Calculated properties

- BeCu2I4 in I-42m, #121, (101) surface, t_film = 5.3 Å: PBEsol surface energy σ 0.14 J/m^2
- Ba6CaMg in I4/mmm: MACE-MPA-0 (machine-learned potential) heat of formation 0.03 eV/atom
- SnSi6C2Ge5 in P1, #1: HSEsol average DOS within approximately ±0.4 eV of the Fermi level 0.070 states/eV per atom
- In7GaTe2Se6 in Pm, #6, neutral Se vacancy (site 3 of 6), 32-atom supercell, elemental reference states: rVV10 formation energy 2.31 eV
- BaPd2Ga in R-3m, #166: optPBE-vdW average DOS within approximately ±0.2 eV of the Fermi level 0.475 states/eV per atom, average electron speed at the Fermi level 5.166 10⁵ m/s
- BaY4In5 in P4/mmm: r²SCAN+SOC heat of formation -0.61 eV/atom
- WAl4 in Cm, #8, W-site Zr (11-fold site), 1 out of 9: HSE06 average DOS within approximately ±0.4 eV of the Fermi level 0.204 states/eV per atom
- Zr3Nb3Sn2Pb in P-62m, #189: r2SCAN average DOS within approximately ±0.4 eV of the Fermi level 0.949 states/eV per atom